Calculated properties

NbGa2PO8 (#81) was studied in HSE06+BSE, where its lowest direct exciton binding energy equals 2.388 eV, its first bright exciton energy E_X equals 4.617 eV and its 589 nm refractive index with excitonic contributions included equals 1.637.
Cs2MgBr4 (I4/mmm) was studied in HSE06+BSE, where its lowest direct exciton binding energy equals 0.784 eV, its first bright exciton energy E_X equals 4.321 eV and its 589 nm refractive index with excitonic contributions included equals 1.906.
A two-dimensional (2D) nanosheet of LaH2Cl (#166) (1L) was studied in HSE06+BSE (remark: doubtful), where its lowest direct exciton binding energy equals 0.838 eV and its first bright exciton energy E_X equals 2.993 eV.
A two-dimensional (2D) nanosheet of ordered MoS1.5Te0.5 (#26) (1L) was studied in HSE06+BSE, where its lowest direct exciton binding energy equals 0.500 eV and its first bright exciton energy E_X equals 1.507 eV.
Within HSE06+BSE, a two-dimensional (2D) nanosheet of PbIn2F4 (#139) (1L) is found to have a lowest direct exciton binding energy of 1.197 eV and a first bright exciton energy E_X of 2.413 eV.
Within HSE06+BSE, montroydite (HgO) (Pnma) is found to have a lowest direct exciton binding energy of 0.359 eV.
A two-dimensional (2D) nanosheet of GeI2 (#186) (1L) was studied in HSE06+BSE, where its lowest direct exciton binding energy equals 0.714 eV and its first bright exciton energy E_X equals 2.551 eV.
Within HSE06+BSE, a two-dimensional (2D) nanosheet of PbB2O3F2 (#157) (1L) is found to have a lowest direct exciton binding energy of 2.088 eV and a first bright exciton energy E_X of 3.157 eV.